crystal & space group & system & functional & computed Eg [eV] \\
\hline
Ta₄RhNi & I422 & with the lattice vectors of Ta₄RhSn & HSE12s & 0.0 \\
AuAg & P2₁/m & - & PBEsol+SOC & 0.0 \\